Calculated properties

We ran DFT-r2SCAN on trigonal ZrNb<sub>3</sub>Al<sub>2</sub>C<sub>2</sub> (space group P3m1) and found that its electrical resistivity due to phonon scattering at 300 K in the direction of highest conductivity (r²SCAN plus any spin-orbit coupling correction) is 22.91 μΩ-cm.

When cubic Na<sub>3</sub>Pd<sub>4</sub>Ge<sub>4</sub> (space group I-43m) is calculated with DFT-r2SCAN, the electrical resistivity due to phonon scattering at 300 K in the direction of highest conductivity (r²SCAN plus any spin-orbit coupling correction) is 27.12 μΩ-cm.

We ran DFT-r2SCAN on tetragonal Nb<sub>2</sub>MoB<sub>2</sub> (space group P4/mbm) and found that its electrical resistivity due to phonon scattering at 300 K in the direction of highest conductivity (r²SCAN plus any spin-orbit coupling correction) is 14.04 μΩ-cm.

When rhombohedral Sc<sub>2</sub>In<sub>2</sub>S (space group R-3m) is calculated with DFT-r2SCAN, the electrical resistivity due to phonon scattering at 300 K in the direction of highest conductivity (r²SCAN plus any spin-orbit coupling correction) is 58.55 μΩ-cm.

We ran DFT-r2SCAN on trigonal TiV<sub>2</sub>C<sub>3</sub> (space group P-3m1) (spin-orbit: if heavy) and found that its electrical resistivity due to phonon scattering at 300 K in the direction of highest conductivity (r²SCAN plus any spin-orbit coupling correction) is 47.61 μΩ-cm, its resistivity anisotropy ρ<sub>max</sub>/ρ<sub>min</sub> (r2SCAN, with any spin-orbit correction) is 1.10, its Ziman resistivity ρ<sub>e</sub>-ph at T = 77 K (r²SCAN plus SOC correction, if any) is 4.23 μΩ-cm, its relative increase in electron-phonon resistivity with temperature at 300 K in r²SCAN (spin-orbit correction included, if any) is 0.430 % per K, its r2SCAN Drude scattering time τ of electrons at 300 K, including any SOC correction is 5.5 fs and its Drude plasma energy at the r2SCAN level, with any correction for the spin-orbit interaction is 4.25 eV.

We ran DFT-r2SCAN on orthorhombic BaZn<sub>3</sub>Al<sub>2</sub> (space group Cmcm) and found that its electrical resistivity due to phonon scattering at 300 K in the direction of highest conductivity (r²SCAN plus any spin-orbit coupling correction) is 27.77 μΩ-cm.

We ran DFT-r2SCAN on cubic ScNi<sub>2</sub>Ge (space group Fm-3m) (spin-orbit: if heavy) and found that its electrical resistivity due to phonon scattering at 300 K in the direction of highest conductivity (r²SCAN plus any spin-orbit coupling correction) is 97.61 μΩ-cm, its resistivity anisotropy ρ<sub>max</sub>/ρ<sub>min</sub> (r2SCAN, with any spin-orbit correction) is 1.00, its Ziman resistivity ρ<sub>e</sub>-ph at T = 77 K (r²SCAN plus SOC correction, if any) is 21.75 μΩ-cm, its relative increase in electron-phonon resistivity with temperature at 300 K in r²SCAN (spin-orbit correction included, if any) is 0.341 % per K, its r2SCAN Drude scattering time τ of electrons at 300 K, including any SOC correction is 3.2 fs and its Drude plasma energy at the r2SCAN level, with any correction for the spin-orbit interaction is 3.95 eV.

When orthorhombic ScNiB<sub>2</sub> (space group Pnma) is calculated with DFT-r2SCAN, the electrical resistivity due to phonon scattering at 300 K in the direction of highest conductivity (r²SCAN plus any spin-orbit coupling correction) is 16.83 μΩ-cm.